Benchmark for SrMgB2O5 (P21/c)

### Density
| source | value | notes |
|---|---|---|
| r²SCAN | 3.5 g/cm³ | calculated |
| measured | 3.499 g/cm³ | calculated from X-ray cell, X-ray diffraction |